Simulation summary

Compound  Symmetry  Theory  Vzz at the Nb nucleus [×10²¹ V/m²]  Nb-site field-gradient asymmetry parameter  Nb quadrupolar coupling magnitude [MHz]  Highest pure quadrupole resonance frequency of niobium [MHz]
Nb2Se9  C2/c  r2SCAN+rVV10  -6.61  0.53  51.2  8.33